At the r2SCAN+rVV10 with HSE06 band edges level, P63mc BeO(0001)A on R-3m Ba3P2O8(0001) shows a VBO (BeO relative to Ba3P2O8) of 0.989 eV and a CBO (BeO relative to Ba3P2O8) of 3.53 eV.

At the r2SCAN+rVV10 level, Ru (0001)/MgF2 (101) shows a shortest film–substrate distance of 2.26 Å and an interface dipole of 0.588 eV.

According to HSE06+SOC, the junction between Si1−xGex (x = 0.1875) and Si1−xGex (x = 0.28125) on Si0.75Ge0.25(001) has a CBO (Si0.71875Ge0.28125 relative to Si0.8125Ge0.1875) of 0.0840 eV, a VBO (Si0.8125Ge0.1875 relative to Si0.71875Ge0.28125) of -0.0751 eV, a calculated energy gap of Si0.8125Ge0.1875 of 1.01 eV and a calculated energy gap of Si0.71875Ge0.28125 of 1.02 eV.

According to r2SCAN+rVV10 with HSE06 band edges, orthorhombic BaTiO3 (010)/Na2HgO2 (001) has a VBO (BaTiO3 relative to Na2HgO2) of -1.30 eV and a CBO (BaTiO3 relative to Na2HgO2) of -0.578 eV.

According to r2SCAN+rVV10 with HSE06 band edges, GaF3 (10-14) with a Mo5Ge3 (110) overlayer (remark: this method failed a lab check: a barrier's change between two metals on one substrate) has a Schottky barrier Φ_n of 1.10 eV and a Schottky barrier Φ_p of 6.66 eV.

At the r2SCAN+rVV10 level, InAlTeO6 (P321, no. 150) shows a volume per atom of 10.9 A^3/atom.

At the r2SCAN+rVV10 with HSE06 band edges level, monolayer WSi2N4 on Al(111) (remark: this method failed a lab check: a barrier's change between two contacts, against spectra) shows a Schottky barrier Φ_n of 0.800 eV and a Schottky barrier Φ_p of 1.89 eV.

At the r2SCAN+rVV10 with HSE06 band edges level, SrO (100)/LiF (100) shows a VBO (SrO relative to LiF) of 4.68 eV and a CBO (SrO relative to LiF) of -2.39 eV.